Crystal, System, Functional, Remark, Result
clean (-111) surface of monoclinic HfO2, "one impact of a neutral 50 eV Ar atom, incident along the normal, aimed at a point 0.1 Å from the middle of the widest gap between the top atoms, on a line that passes 0.30 Å from O 2.0 Å below the top and 1.78 Å from Hf 1.5 Å below the top, slab at 0 K, depths below the host's highest atom, negative above it", r²SCAN molecular dynamics, "one trajectory, not a mean", depth of the projectile (at 24.8 fs) 0.91 Å; depth of the projectile (at 29.8 fs) 1.32 Å; depth of the projectile (at 72.3 fs) 2.31 Å; depth of the projectile (at 146.2 fs) 2.97 Å; depth of the projectile (at 188.6 fs) 2.59 Å; depth of the projectile (at 272.8 fs) 2.44 Å
H-terminated Si(100)-(2×1) (one H per dimer atom), "one impact of a neutral 25 eV He atom, incident along the normal, on a line that passes 1.92 Å from Si 1.2 Å below the top and 0.14 Å from Si 2.5 Å below the top, slab at 0 K, depths below the host's highest atom, negative above it", r²SCAN molecular dynamics, "the pseudopotentials make the closest collision's repulsion too low; one trajectory, not a mean", depth of the projectile (at 0.4 fs) -2.32 Å; depth of the projectile (at 2.2 fs) -1.67 Å; depth of the projectile (at 4.1 fs) -1.02 Å; depth of the projectile (at 6 fs) -0.37 Å; depth of the projectile (at 7.9 fs) 0.28 Å; depth of the projectile (at 9.9 fs) 0.93 Å
bare Pt(111) slab, "one impact of a neutral 6.8 eV Xe atom, incident axis tilted 45° from the surface normal, two top-layer Pt atoms 0.44 and 1.89 Å off axis, slab T = 0 K, depth from the top host atom (+ below, − above)", r²SCAN molecular dynamics, "one trajectory, not a mean", depth of the projectile (at 1.3 fs) -4.20 Å; depth of the projectile (at 24 fs) -3.69 Å; depth of the projectile (at 44.4 fs) -3.23 Å; depth of the projectile (at 64.8 fs) -2.76 Å; depth of the projectile (at 85.8 fs) -2.32 Å; depth of the projectile (at 108.8 fs) -1.95 Å
bare W(100) slab, "one impact of a neutral 15 eV He atom, incident along the normal, on a line that passes 0.35 Å from W 1.5 Å below the top and 1.87 Å from W 3.1 Å below the top, slab at 0 K, depths below the host's highest atom, negative above it", r²SCAN molecular dynamics, "one trajectory, not a mean", depth of the projectile (at 17.8 fs) 0.17 Å; depth of the projectile (at 24.7 fs) -1.03 Å; depth of the projectile (at 27.4 fs) -1.61 Å; depth of the projectile (at 30 fs) -2.20 Å; depth of the projectile (at 35.1 fs) -3.37 Å
graphite (0001) substrate, "one impact of a neutral 42 eV Ar atom, incident along the normal, aimed at a point 0.1 Å from the highest C atom, on a line that passes 0.10 Å from C at the top and 1.36 Å from C at the top, slab at 0 K, depths below the host's highest atom, negative above it", r²SCAN molecular dynamics, "one trajectory, not a mean", depth of the projectile (at 0.9 fs) -3.42 Å; depth of the projectile (at 5.5 fs) -2.77 Å; depth of the projectile (at 10.1 fs) -2.12 Å; depth of the projectile (at 15 fs) -1.48 Å; depth of the projectile (at 19.8 fs) -0.98 Å; depth of the projectile (at 22.3 fs) -0.81 Å
rearranged form of amorphous SiO2 with F, "one impact of a neutral 25 eV Ar atom, normal impact, in-plane distance from the aim point 0.56 Å for F (depth 1.4 Å) and 0.92 Å for Si (depth 2.3 Å), sample at 0 K, depths referenced to the topmost host atom, negative outward", r²SCAN molecular dynamics, "one trajectory, not a mean; a learned potential made the glass", depth of the projectile (at 1.2 fs) -1.81 Å; depth of the projectile (at 7.1 fs) -1.16 Å; depth of the projectile (at 13.1 fs) -0.52 Å; depth of the projectile (at 19.8 fs) 0.12 Å; depth of the projectile (at 30.8 fs) 0.70 Å; depth of the projectile (at 48 fs) 1.15 Å